Simulation summary

compound	symmetry	case	theory	remark	E<sub>surf</sub> [J/m²]
NaLi2AsO4	Pmn21	(110) surface	r²SCAN	-	0.51
Mg<sub>17</sub>Zn<sub>9</sub>MoO<sub>27</sub>(100) surface	R3m	-	r²SCAN	-	0.84
Ti<sub>2</sub>Ni<sub>3</sub>Ge(10-12) surface	P6<sub>3</sub>/mmc	-	r²SCAN	-	2.06
AgGa<sub>3</sub>(NO<sub>2</sub>)<sub>4</sub>(NO<sub>3</sub>)<sub>16</sub>(010) surface	P1	-	r2SCAN+rVV10	perhaps lowered by a distortion	0.25
Pb15MgTe16	Im-3m	(100) surface	r²SCAN	may be polar	0.28
Hf<sub>5</sub>BN<sub>4</sub>(310) surface	I4/m	-	r²SCAN	-	1.72
ScWSi(11-21) surface	P-62m	-	DFT-LDA	-	2.21
Pr<sub>2</sub>Mn<sub>4</sub>Co<sub>13</sub>(11-20) surface	R3m	-	r²SCAN	-	1.76
HfSe(10-12) surface	P-6m2	-	r²SCAN	-	1.42
NaSrSb(011) surface	Pnma	-	r²SCAN	-	0.58
Co2NiGe2	Pmma	(012) surface, no spin	GGA-PBEsol	-	2.08
SrInGeH(0001) surface	P3m1	-	r2SCAN+rVV10	-	0.68